We ran HSE06 + a hydrogenic model with r²SCAN's band mass on F(O) in cubic perovskite strontium titanium trioxide (remark: the host's gap is unsure; this method missed its lab check) and found that its (+/0) charge transition level above the VBM is 3.33 eV and its (+/0) charge transition level below the CBM is 0.00 eV.
When Pd-doped Σ3 (111)[1-10] symmetric tilt grain boundary in bcc Mo (one solute atom per 0.69 nm²) is calculated with DFT (PBEsol) (remark: only its sign in r2SCAN was checked against measurements), the Rice-Wang change in work of separation per solute atom, solute at its most stable site on either fracture surface (negative if embrittling) is -0.36 eV.
We ran r²SCAN + T-matrix and Boltzmann transport on Bᵢ in 4H-carborundum (P6₃mc) (4H polytype, charge +3, no free-carrier scattering, 1e20 defects/cm³) (remark: this method missed its lab check on dopants that give free carriers; the defect's scattering is probably a little low) and found that its defect contribution to the mean phonon scattering rate at 2 THz is 0.026 ns⁻¹, its defect contribution to the mean phonon scattering rate at 3 THz is 0.15 ns⁻¹, its defect contribution to the mean phonon scattering rate at 4 THz is 0.60 ns⁻¹, its defect contribution to the mean phonon scattering rate at 6 THz is 5.1 ns⁻¹, its defect contribution to the mean phonon scattering rate at 8 THz is 58 ns⁻¹ and its defect contribution to the mean phonon scattering rate at 12 THz is 170 ns⁻¹.
When the reaction CH2OH* → HCHO* + H* on Cu(111) is calculated with optB88-vdW//rev-vdW-DF2 (remark: the same calculation in rev-vdW-DF2 missed its lab check), the reaction barrier measured from the adsorbed reactant is 0.99 eV.
When gaseous BCl2(NCO) is calculated with PBE0-D3(BJ), the electric dipole moment is 0.10 D, the E(HOMO) is -9.10 eV, the calculated HOMO-LUMO separation is 7.19 eV, the E_ZPE is 54.2 kJ/mol, the standard molar entropy S°_m(298 K) is 339 J/(mol K) and the harmonic vibrational frequency of the most intense IR band is 2405 1/cm.
When a 6-atom Cu cluster on bare Si0.5Ge0.5(100), with buckled dimers (p(2×2)) (lowest flat-lying form) is calculated with r²SCAN+rVV10, the smallest Cu-Cu separation within the cluster is 2.37 Å, the closest contact with a surface Si atom is 2.30 Å, the Bader net charge on the supported cluster (positive = electron-deficient) is 0.06 e, the net Hirshfeld spin moment of the cluster is 0.0 μB and the cluster adhesion energy referenced to the unrelaxed gas-phase cluster in its supported shape (positive means bound) is 10.93 eV.
When oxygen at the coincidence-lattice interface of molybdenum (110) with the tantalum-terminated (0001) face of WC-type TaN (one solute atom per 1.05 nm², matched at 15:14 surface cells, rotated by 0.4°, TaN strained by 1.4% and -0.7%) is calculated with r2SCAN meta-GGA (remark: this method missed its lab check; an idealized interface, with no sites tried inside the TaN; the host has moments that may be an artifact), the Rice-Wang embrittlement energy per solute atom, signed negative for embrittlers and positive for cohesion enhancers, solute ending up on the Mo fracture surface is -1.55 eV and the segregation-induced change in ideal work of fracture per unit area, solute ending up on the Mo fracture surface is -0.24 J m-2.
We ran transition-state theory on r²SCAN+rVV10 on the reaction C6H13S* → C6H12 + SH* at a full inhibitor layer of hexanethiol (bound by HexSH → C6H13S* + ½ H2; 5.7 per nm²) on bare (0001) face of ruthenium (1.57 nm² cell) (remark: this method missed its lab check on layers' densities and losses; a lower path may exist; other bonds change too; the loss may only thin the layer; with estimated vibrations) and found that its log10 of net reaction events per site per second at 150 °C, disregarding competing reactions is -6.5, its log10 of net reaction events per site per second at 250 °C, disregarding competing reactions is -2.7, its log10 of net reaction events per site per second at 350 °C, disregarding competing reactions is -0.2 and its log10 of net reaction events per site per second at 450 °C, disregarding competing reactions is 1.7.
When the V(Zn)-V(O) associate in monoclinic indium gallium zinc oxide (InGaZnO₄) (P2/m) (Ga and Zn ordered in rows, charge +1, spin 1/2, on the O site with 2 Ga and 2 Zn at a mean 1.99 Å, about C1 symmetry) is calculated with HSE06 hybrid DFT, the N↑ − N↓ summed over all Ga atoms is 0.00 electrons, the N↑ − N↓ summed over all In atoms is -0.02 electrons, the N↑ − N↓ summed over all O atoms is 1.02 electrons and the N↑ − N↓ summed over all Zn atoms is 0.00 electrons.
We ran ωB97M-V/SMD//B3LYP-D4 with 12 explicit outer waters on the reaction [Cu(H₂O)₆]²⁺ + C₄H₅NO₄²⁻ ⇌ [Cu(C₄H₅NO₄)(H₂O)₃] + 3 H₂O in aqueous solution (ligand, in any protonation state: iminodiacetate) (remark: this method missed its lab check; the method's mean absolute error on like measurements is 1.8 log units; a structure keeps a stray imaginary mode) and found that its log10 of the stability constant at 25 °C is 16.5 and its standard Gibbs free energy of reaction at 25 °C is -94.2 kJ/mol.
We ran ωB97M-V//ωB97X-D3(BJ) on the gas-phase dissociation InMe2(NEtMe)⁻ → InMe2 + NEtMe⁻ (remark: not checked against measurements) and found that its 0 K dissociation energy is 2.42 eV.
We ran ωB97M-V/C-PCM//B3LYP-D4 on the aqueous cleavage of the Si-O bond of Si(CH2Cl)(OH)2-OSiH3 (a cluster model of a low-k film or a silane's monolayer) by HF (3 further explicit waters, etchant at 1 mol/L, associative path) (remark: this method missed its lab check) and found that its Gibbs energy change ΔG for forming the prereaction complex from the separated reactants at 25 °C is 24.0 kJ/mol, its Gibbs free energy of the first transition state (Si-F bond formation and 2 H transfers) relative to the separated reactants at 25 °C is 66.6 kJ/mol, its relative free energy ΔG of the adduct IM1 at 25 °C (separated reactants taken as zero) is 58.0 kJ/mol, its Gibbs free energy of the second intermediate (adduct) relative to the separated reactants at 25 °C is 43.0 kJ/mol and its Gibbs energy ΔG of the post-reactive complex relative to the reactants at infinite separation (25 °C) is 12.9 kJ/mol.
When the S–Ag pair (neutral atoms, isolated) (lowest electronic state found, relative to the separate atoms) is calculated with scalar-relativistic PBE0 (remark: not checked against measurements), the interatomic potential at 2 Å is -1.623 eV and the interatomic potential at 2.2 Å is -2.224 eV.
We ran HSE06 on r²SCAN geometries on an In atom (bonded to 5 O; 3.88 Å from the defect) at interstitial H (charge -1; as H on metal; nearest metals In at 1.9 Å, In at 2.3 Å, In at 2.9 Å, Ga at 3.1 Å and Ga at 3.4 Å) in amorphous mixed oxide of indium, gallium and zinc in the atomic proportions 10:1:1 (remark: such values missed their lab check, which had only other elements; a learned potential made the glass; usually not the lowest form at this charge) and found that its ¹¹⁵In NQCC (C_Q) is -293 MHz.
When gaseous PI2 (name: phosphorus diiodide) is calculated with ωB97M-V without VV10//ωB97X-D3(BJ), the μ is 0.11 D.
When O-vacancy defect near the interface of an amorphous Al₂O₃ film on amorphous InGaZn₄O₇ (2.6 Å into the amorphous InGaZn4O7 from interface 2, total charge +1, reaction: H in the O vacancy → the vacancy + H on a nearby anion) is calculated with HSE06 hybrid DFT (remark: one path at one site in one model; the products have a lower arrangement; not checked against measurements), the activation energy for the reverse reaction, Ea,r is 0.49 eV and the ΔE_rxn is 1.07 eV.